First-principles data

| compound | space group | functional | result |
|---|---|---|---|
| WOBr3 | C2/m | DFT-r2SCAN | high-frequency dielectric constant 6.29 |
| Na₂Si₂O₅ | Ccc2 | DFT-r2SCAN | high-frequency dielectric constant 2.24 |
| MgAs₂P₂ | P2₁/c | DFT-r2SCAN | high-frequency dielectric constant 10.03; frequency of the lowest Γ-point optical mode 97 cm^-1; highest optical phonon frequency for q → 0 including the nonanalytic term 387 cm^-1 |
| GaSi₂As | R3m | DFT-r2SCAN | high-frequency dielectric constant 11.75; frequency of the lowest Γ-point optical mode 89 cm^-1; highest optical phonon frequency for q → 0 including the nonanalytic term 492 cm^-1; 1/ε_∞ − 1/ε_0 0.0053 |